Compound & Symmetry & Functional & Result \\
\hline
monoclinic ZnTi$_{2}$Sn$_{2}$O$_{7}$ & C2/c & r2SCAN+rVV10 shifted to the HSE06 gap & long-wavelength index of refraction 2.09; clamped-ion dielectric permittivity ε(∞) 4.36; 589 nm refractive index 2.16; double refraction at long wavelengths 0.117; double refraction for 589 nm light 0.134; V$_{d}$ 20 \\
orthorhombic Zr$_{3}$SiO & Cmcm & r2SCAN meta-GGA & unscreened Drude plasma frequency ħω_p 3.03 eV; minimum unscreened ħω_p over polarizations 1.94 eV; lowest-energy plasmon 16.96 eV; α$_{s}$ (opaque sample) 45 %; visible light transmittance of a 10 nm film 25 %; width of the hyperbolic region 0.00 eV \\
MnPt6In & P4/mmm & r2SCAN meta-GGA & net spin moment 0.6 μB per atom \\
tetragonal Ca$_{2}$AuGa$_{7}$ & P4mm & r2SCAN meta-GGA & absorption cross section per unit volume of a small sphere in water from 400 to 700 nm 11 μm²/μm³; absorption cross section per unit volume of a small sphere in water from 700 to 1350 nm 4.6 μm²/μm³ \\
trigonal Fe$_{7}$Al$_{2}$ & P$\bar{3}$m1 & r2SCAN meta-GGA & interband imaginary permittivity ε″ at 0.5 eV 46; interband imaginary permittivity ε″ at 0.75 eV 37; interband imaginary permittivity ε″ at 1 eV 30; interband imaginary permittivity ε″ at 1.25 eV 24; interband imaginary permittivity ε″ at 1.5 eV 19; interband imaginary permittivity ε″ at 2 eV 18 \\
NaCa2LaO4 & P2/m & r2SCAN meta-GGA & ΔE(VB1–VB2) 0.21 eV \\
monoclinic Ni$_{6}$IrZn$_{3}$ & P2$_{1}$/m & r2SCAN meta-GGA & net spin moment 0.0 μB per atom \\
trigonal Rb₃PuNb₂O₈ (rubidium plutonium niobium oxide) & P-3m1 & r2SCAN+U & Nb–O nearest-neighbor distance 1.79 Å; Pu–O nearest-neighbor distance 2.36 Å; Rb–O nearest-neighbor distance 2.65 Å \\